Relaxed structures from a DFT study of interstitial O near the interface of amorphous ZrO2 on amorphous Al2O3

They can include metastable forms and reference structures, such as a clean host or a free molecule. Learned potentials proposed many of the starting structures, and made any amorphous part.

A periodic cell (Al52O159Zr40), relaxed in r2SCAN:
251
Lattice="11 0 0 0 11 0 0 0 23.5601" pbc="T T T"
O 0.686 4.518 0.145
Al 3.284 7.14 0.071
Zr 0.006 6.564 0.174
Zr 4.603 2.278 0.428
Zr 1.077 9.474 0.377
O 9.575 3.1 0.525
O 3.721 5.412 0.543
O 2.277 0.157 0.568
O 7.017 7.207 0.577
Zr 8.1 1.78 0.802
O 10.037 8.283 1.035
Zr 7.982 8.901 1.029
Zr 4.443 9.996 1.041
O 1.612 7.559 1.295
O 4.343 7.783 1.418
O 8.566 10.917 1.388
O 7.43 4.956 1.61
O 0.821 1.944 1.661
O 6.275 9.816 1.75
Zr 5.349 5.807 1.881
O 4.309 1.081 1.989
O 4.995 3.674 2.005
O 10.203 5.864 2.115
Zr 10.985 3.807 2.166
O 0.716 9.821 2.384
O 6.938 1.601 2.568
O 3.293 9.871 2.709
Zr 2.063 0.606 2.763
Zr 10.611 8.057 3.042
O 1.607 4.317 3.069
O 8.462 8.924 3.095
Zr 2.938 7.926 3.251
Zr 8.275 5.329 3.416
O 3.912 6.147 3.366
O 6.618 6.682 3.396
Zr 7.41 10.77 3.442
Zr 5.177 2.382 3.589
O 9.487 3.598 3.588
O 1.217 7.055 3.934
O 3.29 1.599 4.117
O 9.066 0.725 4.182
O 6.935 3.905 4.224
O 9.377 6.959 4.392
O 0.971 0.754 4.465
O 6.04 9.561 4.453
Zr 2.655 4.991 4.606
O 4.4 3.915 4.696
Zr 7.449 7.942 4.873
Zr 8.351 2.488 5.027
O 10.894 8.967 4.952
O 6.484 1.425 5.133
O 3.415 8.394 5.153
Zr 10.404 10.832 5.517
O 1.803 3.401 5.647
O 8.461 9.67 5.634
O 7.529 5.966 5.699
Zr 2.339 1.412 5.976
Zr 5.821 4.76 5.986
Zr 10.917 7.147 6.044
Zr 4.766 9.452 6.142
O 1.611 5.92 6.175
O 4.153 0.422 6.29
O 10.034 1.954 6.275
O 10.203 5.172 6.288
O 4.167 5.924 6.456
O 7.717 3.452 6.719
O 6.497 8.307 6.659
O 1.307 10.855 6.766
O 4.868 3.267 7.19
Zr 0.746 4.134 7.226
Zr 5.763 1.427 7.436
O 1.099 8.09 7.45
Zr 8.5 5.245 7.536
O 7.792 0.81 7.639
O 9.379 7.322 7.642
Zr 7.818 9.696 7.571
O 9.934 10.459 7.574
Zr 2.884 6.909 7.688
O 1.579 2.322 7.913
O 5.83 10.362 7.92
O 6.433 5.311 7.971
O 3.758 8.754 7.97
Zr 9.561 1.618 8.254
O 10.018 3.739 8.431
Zr 0.763 9.879 8.45
O 1.541 5.47 8.563
O 4.016 1.029 8.888
Zr 5.106 4.239 9.033
O 6.198 2.441 9.219
O 4.103 6.081 9.441
O 0.014 0.745 9.523
O 8.417 9.288 9.482
Zr 4.327 10.065 9.535
O 8.61 5.587 9.571
Zr 2.257 1.788 9.785
O 3.223 3.659 9.764
O 2.211 10.452 9.809
Zr 9.505 7.447 9.886
O 8.941 2.177 10.129
O 0.085 8.725 10.053
O 5.799 8.505 10.168
O 2.307 7.418 10.331
Zr 2.131 5.337 10.513
O 0.843 3.69 10.638
Zr 9.608 4.056 10.627
O 5.863 10.968 10.673
Zr 5.633 1.902 11.102
O 5.59 4.057 11.076
O 10.688 6.059 11.083
Zr 4.484 7.297 11.106
Zr 7.31 9.617 11.174
O 3.712 1.616 11.446
O 3.694 9.164 11.449
Zr 10.202 0.847 11.466
O 8.49 7.842 11.57
Zr 1.58 8.965 11.588
O 1.303 1.421 11.77
O 8.237 0.342 11.933
O 8.235 4.457 12.151
O 3.28 5.899 12.222
O 6.192 6.571 12.215
O 10.19 2.732 12.275
Al 6.512 4.834 12.295
O 10.958 10.105 12.316
Al 0.904 3.159 12.369
Al 2.76 1.21 12.913
O 6.492 2.11 12.932
Al 10.809 6.279 12.863
O 1.16 7.467 13.025
Al 7.613 7.341 13.088
O 0.722 4.781 13.188
O 7.036 9.102 13.154
O 2.129 10.46 13.437
Al 8.128 1.343 13.509
O 2.241 2.887 13.553
O 9.144 6.3 13.667
O 4.294 0.623 13.772
Al 2.778 6.593 13.822
O 9.828 0.75 13.858
Al 8.397 4.545 14.137
O 6.595 4.592 14.058
O 3.638 8.173 14.066
Al 0.32 10.677 14.078
Al 5.644 1.524 14.39
Al 3.642 10.007 14.413
O 8.647 2.818 14.458
O 7.052 0.464 14.725
O 4.385 5.869 14.738
Al 1.535 4.103 14.828
O 6.855 7.282 14.84
Al 6.885 9.692 14.816
O 0.859 1.199 15.086
Al 10.227 2.122 15.084
Al 5.021 7.541 15.119
O 1.922 5.848 15.239
Al 5.395 4.581 15.341
O 5.215 9.467 15.372
O 10.752 9.67 15.415
O 10.84 3.825 15.472
O 5.228 2.751 15.609
O 8.428 5.17 15.948
O 8.181 9.154 15.894
O 3.131 10.888 15.923
Al 8.221 7.252 16.052
Al 2.182 1.389 16.22
O 2.401 3.225 16.163
O 9.979 7.052 16.325
O 9.654 1.234 16.511
Al 10.239 5.169 16.588
Al 9.256 10.445 16.563
Al 10.939 8.478 16.699
O 5.006 7.201 16.891
O 3.607 7.684 16.948
Al 2.203 6.323 16.988
O 5.847 4.766 17.102
Al 4.198 10.375 17.249
Al 5.524 2.475 17.407
O 1.413 7.927 17.417
Al 7.648 4.726 17.549
O 0.698 5.483 17.53
O 7.277 2.867 17.616
O 5.328 0.749 17.695
O 7.507 6.965 17.692
O 7.962 0.052 17.791
Al 8.559 1.702 17.767
O 10.243 9.7 17.845
O 2.461 1.579 17.935
Al 2.512 3.439 17.959
O 3.177 5.231 18.047
O 9.552 4.388 18.117
O 5.356 9.412 18.167
Al 5.996 7.825 18.297
O 2.823 10.138 18.393
O 4.348 3.2 18.621
Al 4.87 5.065 18.63
Al 6.57 10.564 18.705
Al 2.108 8.649 18.863
O 1.14 3.574 19.135
Al 0.13 5.075 19.217
O 7.614 5.072 19.345
O 9.171 2.022 19.362
O 5.361 6.627 19.41
Al 10.642 10.381 19.428
Al 2.574 0.547 19.474
Al 8.055 6.84 19.528
O 7.301 8.763 19.482
O 0.753 0.686 19.745
O 9.762 6.88 19.694
Al 8.803 3.789 19.795
O 0.675 9.029 19.87
O 1.121 6.253 20.17
O 3.027 7.932 20.167
O 6.626 0.445 20.285
Al 0.908 2.359 20.402
O 2.663 2.025 20.502
O 5.292 4.466 20.462
Al 3.916 3.234 20.566
Al 0.036 7.584 20.625
O 9.344 10.686 20.559
Al 8.22 1.24 20.714
O 10.242 4.225 20.746
O 3.678 10.659 20.747
O 7.783 2.997 21.037
Al 2.684 6.321 21.015
Al 5.716 6.106 21.198
O 7.284 7.005 21.207
Al 7.162 8.764 21.275
O 2.932 4.539 21.352
Al 3.903 8.906 21.385
Al 5.193 0.318 21.454
O 5.001 2.242 21.587
O 5.593 9.396 21.697
Al 6.332 3.469 21.818
O 4.301 6.963 21.951
O 0.386 2.415 22.121
O 0.044 8.091 22.324
Al 9.467 10.583 22.322
O 8.434 0.991 22.478
O 8.299 9.272 22.549
Al 10.302 3.858 22.571
O 6.379 5.074 22.583
O 1.922 6.369 22.668
O 9.377 5.506 22.947
O 3.065 8.933 23.045
Al 2.451 4.557 23.12
O 0.007 10.944 23.054
O 5.047 0.374 23.228
O 2.716 2.786 23.447
Al 1.231 1.541 23.489
O 6.549 2.703 23.482
Al 7.717 5.695 23.546

A periodic cell (Al52O159Zr40), relaxed in r2SCAN:
251
Lattice="11 0 0 0 11 0 0 0 23.5601" pbc="T T T"
O 0.673 4.486 0.143
Al 3.25 7.113 0.095
Zr 10.99 6.538 0.168
Zr 4.597 2.223 0.43
Zr 1.091 9.448 0.389
O 9.582 3.077 0.53
O 7.046 7.236 0.507
O 2.292 0.132 0.575
O 3.692 5.39 0.568
Zr 8.105 1.767 0.833
O 10.073 8.275 1.056
Zr 8.01 8.894 1.085
Zr 4.467 9.954 1.056
O 1.629 7.534 1.289
O 4.354 7.753 1.423
O 8.579 10.912 1.417
O 7.419 4.974 1.592
O 0.826 1.92 1.666
O 6.292 9.797 1.785
Zr 5.341 5.769 1.87
O 4.322 1.045 1.998
O 4.985 3.646 1.999
O 10.198 5.846 2.117
Zr 10.988 3.783 2.159
O 0.747 9.805 2.393
O 6.945 1.592 2.591
O 3.318 9.848 2.727
Zr 2.083 0.586 2.763
O 1.615 4.304 3.055
Zr 10.644 8.04 3.053
O 8.496 8.925 3.124
Zr 2.977 7.912 3.281
Zr 8.287 5.337 3.397
O 3.944 6.128 3.383
O 6.644 6.702 3.369
Zr 7.427 10.769 3.481
Zr 5.187 2.37 3.592
O 9.487 3.595 3.574
O 1.252 7.042 3.933
O 3.31 1.578 4.122
O 9.095 0.741 4.162
O 6.936 3.906 4.206
O 9.401 6.953 4.392
O 0.985 0.76 4.455
O 6.041 9.553 4.463
Zr 2.655 4.974 4.593
O 4.403 3.899 4.698
Zr 7.466 7.936 4.87
Zr 8.364 2.49 5.014
O 10.912 8.963 4.954
O 6.507 1.413 5.138
O 3.441 8.374 5.192
Zr 10.422 10.841 5.503
O 1.806 3.401 5.646
O 8.459 9.71 5.609
O 7.549 5.962 5.669
Zr 2.353 1.418 5.974
Zr 5.839 4.754 5.968
Zr 10.941 7.155 6.052
O 1.642 5.924 6.17
Zr 4.793 9.469 6.16
O 4.163 0.438 6.33
O 10.043 1.953 6.258
O 10.239 5.177 6.284
O 4.197 5.92 6.458
O 7.732 3.461 6.704
O 6.528 8.316 6.663
O 1.322 10.862 6.749
O 4.894 3.288 7.189
Zr 0.783 4.155 7.242
Zr 5.79 1.458 7.464
Zr 8.525 5.25 7.509
O 1.127 8.104 7.45
O 9.402 7.339 7.608
Zr 7.846 9.716 7.556
O 9.957 10.467 7.558
O 7.813 0.827 7.653
Zr 2.923 6.929 7.656
O 1.609 2.328 7.915
O 6.462 5.345 7.943
O 5.861 10.375 7.925
O 3.782 8.771 7.982
Zr 9.589 1.63 8.241
O 10.053 3.748 8.415
Zr 0.791 9.9 8.449
O 1.563 5.52 8.565
O 4.107 1.089 8.952
Zr 5.13 4.303 9.021
O 6.252 2.513 9.211
O 0.025 0.752 9.515
O 8.643 5.6 9.533
O 4.11 6.137 9.452
O 8.461 9.303 9.46
Zr 4.36 10.1 9.539
O 3.252 3.686 9.732
Zr 2.269 1.818 9.802
O 2.244 10.518 9.767
Zr 9.556 7.451 9.855
O 8.962 2.201 10.102
O 0.129 8.746 10.057
O 5.81 8.526 10.2
O 2.325 7.437 10.442
Zr 2.165 5.345 10.514
O 0.877 3.704 10.641
Zr 9.61 4.075 10.609
O 5.894 10.993 10.706
Zr 5.612 1.942 11.058
O 5.59 4.118 11.056
O 10.718 6.06 11.07
Zr 4.458 7.357 11.15
Zr 7.359 9.634 11.142
O 3.704 9.252 11.419
Zr 10.212 0.867 11.453
O 3.696 1.669 11.466
O 8.505 7.792 11.498
Zr 1.588 8.99 11.632
O 1.289 1.451 11.772
O 8.256 0.391 11.906
O 8.23 4.51 12.118
O 10.171 2.765 12.25
O 3.29 5.853 12.244
Al 6.509 4.888 12.279
O 6.183 6.639 12.261
O 10.939 10.112 12.318
Al 0.882 3.195 12.381
Al 2.737 1.265 12.924
O 6.474 2.159 12.887
Al 10.817 6.28 12.852
Al 7.692 7.353 13.07
O 1.144 7.47 13.063
O 7.281 9.13 13.121
O 0.708 4.795 13.227
O 2.123 10.495 13.389
Al 8.143 1.433 13.457
O 2.196 2.9 13.577
O 9.171 6.307 13.661
O 9.84 0.794 13.846
Al 2.751 6.576 13.823
O 4.218 0.751 13.851
O 3.596 8.184 13.882
O 6.604 4.647 14.037
Al 8.399 4.593 14.128
Al 0.309 10.689 14.076
Al 3.643 10.046 14.341
Al 5.64 1.6 14.381
O 8.67 2.875 14.437
O 7.089 0.574 14.681
Al 7.004 9.819 14.711
O 4.43 5.989 14.769
O 6.883 7.3 14.818
Al 5.079 7.661 14.825
Al 1.535 4.056 14.883
O 5.315 9.528 14.939
O 0.853 1.163 15.129
Al 10.22 2.127 15.113
Al 5.423 4.674 15.337
O 1.988 5.79 15.292
O 10.768 9.646 15.4
O 10.838 3.821 15.514
O 5.233 2.873 15.559
O 8.193 9.221 15.861
O 3.078 10.675 15.931
O 8.392 5.19 15.969
Al 8.155 7.354 16.11
Al 2.221 1.254 16.229
O 2.398 3.129 16.201
O 9.915 7.077 16.398
O 9.585 1.232 16.51
O 4.45 8.177 16.494
Al 10.186 5.166 16.614
Al 9.294 10.44 16.573
Al 10.99 8.453 16.683
O 5.824 4.941 17.091
Al 2.193 6.194 17.066
O 5.216 0.671 17.297
Al 5.45 2.345 17.307
Al 4.246 10.219 17.264
O 3.914 7.105 17.372
O 1.51 7.88 17.351
O 7.182 2.819 17.54
Al 7.606 4.615 17.502
O 0.647 5.462 17.56
O 7.272 7.207 17.675
Al 8.465 1.654 17.772
O 10.305 9.693 17.83
O 7.985 10.972 17.854
O 2.462 1.457 17.951
Al 2.5 3.298 17.999
O 9.509 4.317 18.098
Al 5.548 7.646 18.066
O 3.115 5.08 18.189
O 5.481 9.371 18.372
O 2.88 10.008 18.432
O 4.401 3.098 18.592
Al 4.875 4.941 18.672
Al 2.057 8.572 18.891
Al 6.91 10.189 18.971
O 1.078 3.471 19.124
Al 0.092 4.995 19.229
O 7.556 5.09 19.241
O 9.078 2.042 19.347
O 5.332 6.556 19.42
Al 10.639 10.336 19.446
Al 2.615 0.449 19.487
Al 7.944 6.914 19.471
O 9.68 6.782 19.65
O 0.8 0.587 19.778
Al 8.751 3.819 19.786
O 7.663 8.79 19.755
O 0.61 8.931 19.856
O 1.073 6.192 20.174
O 2.991 7.878 20.192
O 6.656 0.405 20.303
Al 0.923 2.267 20.403
O 2.684 1.973 20.474
O 5.286 4.399 20.478
Al 3.918 3.179 20.601
Al 10.937 7.493 20.606
O 9.391 10.763 20.587
Al 8.213 1.265 20.739
O 10.198 4.208 20.746
O 3.697 10.601 20.78
Al 2.639 6.271 21.018
O 7.774 3.03 21.07
Al 5.667 6.051 21.213
O 7.244 6.894 21.23
O 2.923 4.492 21.365
Al 3.916 8.838 21.397
Al 5.228 0.247 21.461
Al 7.207 8.633 21.457
O 5.003 2.19 21.618
O 5.619 9.323 21.711
Al 6.316 3.433 21.867
O 4.275 6.925 21.963
O 0.385 2.383 22.109
O 10.99 8.022 22.302
Al 9.475 10.604 22.34
O 8.424 0.998 22.504
Al 10.287 3.83 22.56
O 6.299 5.036 22.637
O 8.354 9.271 22.623
O 1.903 6.332 22.673
O 9.361 5.476 22.947
Al 2.44 4.523 23.134
O 3.065 8.901 23.055
O 0.021 10.93 23.075
O 5.075 0.319 23.238
O 2.712 2.751 23.448
Al 1.224 1.508 23.495
O 6.542 2.669 23.515
Al 7.693 5.695 23.509

A periodic cell (Al52O159Zr40), relaxed in r2SCAN:
251
Lattice="11 0 0 0 11 0 0 0 23.5601" pbc="T T T"
O 0.686 4.521 0.138
Al 3.279 7.139 0.069
Zr 0.008 6.57 0.16
Zr 4.606 2.265 0.427
Zr 1.092 9.474 0.377
O 9.584 3.106 0.522
O 3.723 5.413 0.539
O 2.292 0.158 0.567
O 7.04 7.225 0.558
Zr 8.109 1.787 0.815
O 10.065 8.291 1.042
Zr 8.006 8.907 1.045
Zr 4.464 9.987 1.039
O 1.633 7.557 1.282
O 4.356 7.775 1.413
O 8.577 10.927 1.408
O 7.425 4.964 1.609
O 0.83 1.945 1.664
O 6.291 9.813 1.761
Zr 5.348 5.801 1.878
O 4.321 1.074 1.991
O 4.989 3.671 2.008
O 10.207 5.868 2.117
Zr 10.99 3.811 2.157
O 0.742 9.815 2.387
O 6.948 1.605 2.583
O 3.314 9.867 2.708
Zr 2.076 0.6 2.76
Zr 10.625 8.051 3.046
O 1.614 4.316 3.064
O 8.483 8.926 3.107
Zr 2.952 7.925 3.248
Zr 8.282 5.331 3.413
O 3.924 6.143 3.366
O 6.63 6.688 3.392
Zr 7.421 10.773 3.449
Zr 5.185 2.38 3.589
O 9.492 3.596 3.579
O 1.232 7.054 3.926
O 3.301 1.59 4.119
O 9.08 0.726 4.187
O 6.943 3.905 4.224
O 9.39 6.955 4.396
O 0.982 0.746 4.465
O 6.051 9.56 4.457
Zr 2.664 4.983 4.597
O 4.409 3.908 4.702
Zr 7.461 7.939 4.875
Zr 8.362 2.488 5.027
O 10.905 8.961 4.958
O 6.498 1.423 5.144
O 3.428 8.391 5.154
Zr 10.414 10.828 5.519
O 1.815 3.393 5.646
O 8.471 9.671 5.64
O 7.541 5.963 5.697
Zr 2.347 1.405 5.973
Zr 5.835 4.753 5.986
Zr 10.929 7.141 6.046
Zr 4.78 9.452 6.14
O 1.624 5.914 6.161
O 4.163 0.422 6.297
O 10.045 1.95 6.282
O 10.213 5.162 6.286
O 4.184 5.924 6.446
O 7.731 3.449 6.72
O 6.509 8.305 6.661
O 1.315 10.849 6.767
O 4.89 3.268 7.199
Zr 0.754 4.128 7.22
Zr 5.775 1.425 7.443
O 1.118 8.087 7.442
Zr 8.513 5.24 7.538
O 9.395 7.309 7.648
Zr 7.827 9.695 7.575
O 9.942 10.453 7.58
O 7.804 0.808 7.655
Zr 2.906 6.905 7.67
O 1.578 2.312 7.915
O 5.841 10.357 7.924
O 6.449 5.314 7.969
O 3.771 8.748 7.965
Zr 9.576 1.615 8.262
O 10.033 3.734 8.441
Zr 0.767 9.869 8.445
O 1.541 5.481 8.543
O 4.024 1.016 8.9
Zr 5.134 4.242 9.045
O 6.211 2.43 9.227
O 4.116 6.082 9.446
O 0.019 0.734 9.534
O 8.415 9.27 9.488
Zr 4.334 10.05 9.534
O 8.614 5.574 9.577
O 3.242 3.651 9.72
Zr 2.266 1.783 9.783
O 2.214 10.438 9.81
Zr 9.503 7.434 9.894
O 0.092 8.702 10.04
O 8.959 2.172 10.146
O 5.796 8.483 10.188
O 2.334 7.418 10.359
Zr 2.162 5.318 10.476
Zr 9.62 4.056 10.64
O 0.875 3.684 10.65
O 5.867 10.951 10.675
Zr 5.642 1.887 11.11
O 5.61 4.037 11.086
O 10.683 6.044 11.098
Zr 4.478 7.301 11.148
Zr 7.315 9.604 11.184
Zr 10.204 0.853 11.481
O 3.713 1.655 11.454
O 3.703 9.184 11.467
O 8.487 7.824 11.58
Zr 1.576 8.968 11.571
O 1.311 1.415 11.775
O 8.236 0.334 11.947
O 8.249 4.451 12.166
O 3.285 5.807 12.176
O 6.193 6.542 12.237
O 10.215 2.745 12.292
Al 6.518 4.807 12.32
O 10.942 10.087 12.306
Al 0.933 3.155 12.383
Al 2.77 1.177 12.906
Al 10.82 6.277 12.87
O 6.475 2.08 12.957
O 1.188 7.446 13.021
Al 7.606 7.32 13.1
O 0.757 4.786 13.214
O 7.025 9.072 13.157
O 2.131 10.43 13.369
Al 8.121 1.319 13.531
O 2.239 2.85 13.6
O 4.319 0.496 13.69
O 9.153 6.298 13.689
Al 2.78 6.498 13.759
O 9.847 0.741 13.856
O 3.738 8.04 13.913
O 6.624 4.548 14.081
Al 0.335 10.643 14.072
Al 8.419 4.532 14.152
Al 3.68 9.841 14.237
Al 5.618 1.434 14.388
O 8.653 2.8 14.467
O 7.052 0.422 14.732
O 4.388 5.729 14.65
Al 1.528 4.121 14.842
Al 6.886 9.646 14.826
O 6.816 7.263 14.88
O 0.863 1.162 15.122
Al 10.226 2.106 15.088
Al 4.968 7.411 15.117
Al 5.392 4.487 15.331
O 1.962 5.861 15.251
O 5.213 9.441 15.371
O 10.784 9.611 15.388
O 10.838 3.821 15.48
O 5.208 2.663 15.626
O 2.806 9.938 15.85
O 8.227 9.139 15.851
O 3.393 0.32 16.003
O 8.446 5.186 15.966
Al 8.223 7.272 16.075
O 2.374 3.3 16.219
Al 2.092 1.528 16.288
O 9.995 7.061 16.397
O 9.655 1.211 16.508
Al 10.261 5.179 16.618
Al 9.311 10.401 16.555
Al 0.067 8.447 16.689
O 4.292 7.263 16.77
Al 2.317 6.265 16.998
O 5.84 4.842 17.059
Al 4.328 10.252 17.194
Al 5.52 2.306 17.419
O 1.625 7.907 17.37
Al 7.633 4.66 17.505
O 0.748 5.48 17.539
O 7.25 2.828 17.557
O 7.337 7.096 17.636
O 5.4 0.612 17.734
Al 8.534 1.651 17.761
O 10.359 9.693 17.817
O 8.025 10.978 17.803
Al 5.583 7.542 17.938
O 2.387 1.625 17.989
Al 2.491 3.463 18.029
O 9.576 4.385 18.12
O 3.196 5.189 18.144
O 5.471 9.245 18.141
O 2.923 10.132 18.38
O 4.395 3.129 18.606
Al 4.916 4.935 18.66
Al 6.734 10.325 18.795
Al 2.112 8.691 18.882
O 1.121 3.579 19.195
Al 0.109 5.075 19.228
O 9.133 2.055 19.341
O 7.582 5.11 19.25
O 5.3 6.561 19.34
Al 7.963 6.989 19.431
Al 10.657 10.381 19.427
Al 2.635 0.533 19.47
O 9.7 6.89 19.643
O 7.56 8.886 19.616
O 0.808 0.644 19.764
Al 8.778 3.838 19.785
O 0.667 9.006 19.858
O 3.037 7.931 20.147
O 1.087 6.259 20.178
O 6.657 0.423 20.288
Al 0.937 2.315 20.412
O 2.694 2.009 20.513
O 5.307 4.431 20.47
Al 3.93 3.215 20.614
Al 10.972 7.572 20.601
O 9.408 10.767 20.58
Al 8.223 1.262 20.713
O 10.198 4.27 20.758
O 3.709 10.642 20.756
O 7.784 3.026 21.04
Al 2.666 6.321 20.995
Al 5.7 6.097 21.171
O 7.232 7 21.152
O 2.941 4.539 21.349
Al 7.203 8.75 21.333
Al 3.93 8.885 21.382
Al 5.236 0.292 21.454
O 5.022 2.23 21.618
O 5.617 9.379 21.714
Al 6.344 3.468 21.849
O 4.295 6.959 21.928
O 0.387 2.42 22.111
O 0.027 8.082 22.305
Al 9.481 10.618 22.332
O 8.424 1.01 22.49
Al 10.295 3.868 22.558
O 6.367 5.085 22.585
O 8.342 9.287 22.581
O 1.924 6.368 22.658
O 9.372 5.518 22.959
O 3.077 8.929 23.04
Al 2.452 4.559 23.117
O 0.019 10.962 23.078
O 5.076 0.365 23.235
O 2.72 2.786 23.441
Al 1.229 1.539 23.491
O 6.555 2.718 23.51
Al 7.713 5.701 23.545
